| Compound | Case | Method | Remark | Result |
|---|---|---|---|---|
| amorphous Al2O3 surface bearing 7.2 OH groups per nm² | reaction O-H* + MoO2Cl2 → O-MoO2Cl* + HCl at a full inhibitor layer of (dimethylamino)dimethyl(3,3,3-trifluoropropyl)silane (bound by SiMe2(C2H4CF3)(NMe2) + H* → SiC5H10F3* + C2H7N; 1.8 per nm²), less one molecule per cell,, 1.11 nm² cell, gas at 10 Pa | transition-state theory on rev-vdW-DF2//r2SCAN+rVV10 | not checked against measurements; one patch of a glass that a learned potential made; the slab has a lower form; with estimated vibrations | Arrhenius activation energy of the reaction from the adsorbed state (400 °C) 0.80 eV; log10 of the rate constant of the reaction from the adsorbed state in s⁻¹ (400 °C) 7.2; log10 of the reverse rate constant in s⁻¹ (400 °C) 11.0; log10 of the reaction probability per collision (400 °C) -0.7 |
| amorphous HfO2 with 6.7 OH per nm² | bis(tert-butylimido)bis(dimethylamido)molybdenum adsorbed, 2.39 nm² cell | transition-state theory on r2SCAN+rVV10 | not checked against measurements; one patch of a glass that a learned potential made | Arrhenius activation energy of molecular desorption (250 °C) 1.57 eV; log10 of the prefactor of molecular desorption in s⁻¹ (250 °C) 23.5; log10 of the rate constant of molecular desorption in s⁻¹ (150 °C) 4.8; log10 of the rate constant of molecular desorption in s⁻¹ (250 °C) 8.4; log10 of the rate constant of molecular desorption in s⁻¹ (350 °C) 10.8; log10 of the rate constant of molecular desorption in s⁻¹ (450 °C) 12.5 |
| amorphous SiO2 surface bearing 4.1 OH groups per nm² | reaction O-[C3H9Si]* + GaCl3 → O-GaCl2* + [C3H9Si]Cl at a full inhibitor layer of (dimethylamino)trimethylsilane (bound by SiMe3(NMe2) + H* → SiC3H9* + C2H7N; 2.8 per nm²), less one molecule per cell,, 1.45 nm² cell, gas at 10 Pa | transition-state theory on optB88-vdW//r2SCAN+rVV10 | not checked against measurements; one patch of a glass that a learned potential made; the slab has a lower form; with estimated vibrations | log10 of the rate constant of the reaction from the adsorbed state in s⁻¹ (250 °C) -1.9 |
| bare Cu(111) | reaction [C7H5O2]* + HfCl4 → Cl* + [C7H5O2]HfCl3* at a full inhibitor layer of benzoic acid (bound by PhCOOH → C7H5O2* + ½ H2; 5.4 per nm²), 1.48 nm² cell | rev-vdW-DF2//r2SCAN+rVV10 | not checked against measurements; an inhibitor lifts off the surface, over an unknown barrier; from a constrained structure, not a true saddle; includes a rearrangement of the surface; the top may be a constrained point on the way into the layer | transition-state energy (relative to the separated reactants) 1.48 eV |
| bare TiN(100) surface | reaction [C4H9S]* + Y(MeCp)3 → MeCp* + [C4H9S]Y(MeCp)2 (Y(MeCp)3 = tris(methylcyclopentadienyl)yttrium) at a full inhibitor layer of butanethiol (bound by BuSH → C4H9S* + ½ H2; 5.6 per nm²), 1.78 nm² cell | r2SCAN+rVV10 | not checked against measurements; an inhibitor lifts off the surface, over an unknown barrier; from a constrained structure, not a true saddle; the reference layer relaxed to a lower form | transition-state energy (relative to the separated reactants) 4.42 eV |
| clean ruthenium (0001) surface | TaCl5 adsorbed on a full inhibitor layer of (dimethylamino)trimethylsilane (bound by SiMe3(NMe2) → SiC5H14N* + ½ H2; 1.9 per nm²), less one molecule per cell,, 1.57 nm² cell, gas at 10 Pa | transition-state theory on optB88-vdW//r2SCAN+rVV10 | not checked against measurements; with estimated vibrations | log10 of the equilibrium fractional coverage by the intact molecule, ignoring reactions (400 °C) 0.0 |
| clean tungsten (110) surface | tricarbonyl(trimethylenemethane)ruthenium adsorbed on a full inhibitor layer of aniline (bound by aniline → C6H6N* + ½ H2; 2.7 per nm²), 1.48 nm² cell | optB88-vdW//r2SCAN+rVV10 | not checked against measurements | molecular adsorption energy (negative if bound) -0.81 eV |
| H-terminated Si(100)-(2×1), one H per surface dimer atom | reaction SnCl4 → SnCl3* + Cl*, 1.18 nm² cell, gas at 10 Pa | transition-state theory on HSE06-D3(BJ)//r2SCAN+rVV10 | r2SCAN+rVV10 missed its lab check on sticking probabilities; an approximate top, which may be no true saddle; with estimated vibrations | log10 of the rate constant of the reaction from the adsorbed state in s⁻¹ (250 °C) 0.5 |
| bare Cu(111) vs. AlN(0001) with θ(NH2) = 0.75 and θ(NH3) = 0.25 per top Al atom | initial uptake of bis(cyclopentadienyl)dimethylhafnium with no inhibitor, precursor at 10 Pa | transition-state theory on optB88-vdW//r2SCAN+rVV10 (no better than guessing on published processes) | r2SCAN+rVV10 missed its lab check on sticking probabilities; first steps on ideal surfaces, not a film's selectivity; the limits are for a further step that takes 1 s or no time; this approach missed its lab check on selectivity; uptake on AlN is rough; uptake on Cu(111) may be too high | lower limit of log10 of the uptake rate on Cu(111) over that on AlN (150 °C) 13.9; lower limit of log10 of the uptake rate on Cu(111) over that on AlN (250 °C) 11.4; lower limit of log10 of the uptake rate on Cu(111) over that on AlN (350 °C) 9.7; upper limit of log10 of the uptake rate on Cu(111) over that on AlN (150 °C) 17.8; upper limit of log10 of the uptake rate on Cu(111) over that on AlN (250 °C) 14.3; upper limit of log10 of the uptake rate on Cu(111) over that on AlN (350 °C) 11.9 |
| clean rhodium (111) surface | reaction HfCl4 → HfCl3* + Cl* at a full inhibitor layer of (dimethylamino)trimethylsilane (bound by SiMe3(NMe2) → SiC5H14N* + ½ H2; 2.0 per nm²), 0.99 nm² cell, gas at 10 Pa | transition-state theory on rev-vdW-DF2//r2SCAN+rVV10 | not checked against measurements; from a constrained structure, not a true saddle; its electronic state is in doubt; r2SCAN+rVV10's magnetism here may be an artefact; the inhibitors move aside, over an unknown barrier; the product can fall back, so it assumes a further step that takes 1 s; the rate leaves out the wait in a deeper state, so may be far too fast; the top may be a constrained point on the way into the layer; with estimated vibrations | log10 of the net rate per site in s⁻¹, ignoring competing reactions (150 °C) -2.2; log10 of the net rate per site in s⁻¹, ignoring competing reactions (250 °C) -2.4; log10 of the net rate per site in s⁻¹, ignoring competing reactions (350 °C) -4.0 |